First-principles data

EuIrGe3 (space group I4mm)
functional: DFT (r2SCAN)
density: 9.48 g/cm³
energy above competing phases: -53 meV/atom
cohesive energy: 4.83 eV/atom
states at Fermi level: 0.46 per eV per atom

(H3O)Cl (space group R3m)
functional: DFT (PBE)
density: 1.24 g/cm³
energy above competing phases: -35 meV/atom
cohesive energy: 3.17 eV/atom

RbInO2 (space group I-42d)
functional: DFT (r2SCAN)
density: 5.01 g/cm³
energy above competing phases: 53 meV/atom
cohesive energy: 3.89 eV/atom

Ba2LaTaO6 (space group C2/m)
functional: DFT (r2SCAN)
density: 7.08 g/cm³
cohesive energy: 6.68 eV/atom

EuIrSn2 (space group Cmcm)
functional: DFT (r2SCAN)
density: 10.43 g/cm³
cohesive energy: 4.61 eV/atom
states at Fermi level: 0.54 per eV per atom

CuSO4 (copper(II) sulfate) (space group P4/n)
functional: DFT (r2SCAN)
density: 3.16 g/cm³
energy above competing phases: 39 meV/atom
cohesive energy: 4.21 eV/atom
expt.: CuSO4 (Pnma): cohesive energy 2385.2 kJ/mol (298.15 K, atomisation enthalpy at 298 K); CuSO4 (chalcocyanite, Pnma): density 3.89 g/cm³ (calculated from the cell, X-ray cell)

Bi2HgF8 (space group C2/m)
functional: DFT (r2SCAN)
density: 8.45 g/cm³
cohesive energy: 3.41 eV/atom

LaSbSe (space group Pnma)
functional: r2SCAN+rVV10
density: 6.73 g/cm³
energy above competing phases: -115 meV/atom
cohesive energy: 5.01 eV/atom
states at Fermi level: 0.02 per eV per atom

Li2Ag4(CO3)3 (space group P1)
functional: r2SCAN+D4
density: 5.06 g/cm³
energy above competing phases: 32 meV/atom

PdRu(SO4)3 (space group P-1)
functional: DFT (r2SCAN)
density: 3.69 g/cm³
cohesive energy: 4.30 eV/atom

SrAg4As2 (space group R-3m)
functional: DFT (r2SCAN)
density: 7.56 g/cm³
energy above competing phases: 24 meV/atom
cohesive energy: 3.10 eV/atom
states at Fermi level: 0.08 per eV per atom

RuP4 (ruthenium tetraphosphide) (space group C2/c)
functional: DFT (r2SCAN)
density: 4.73 g/cm³
energy above competing phases: 37 meV/atom
cohesive energy: 4.46 eV/atom
expt.: RuP4 (r (CdP4 type), P21/c): density 4.86 g/cm³ (298 K, X-ray density)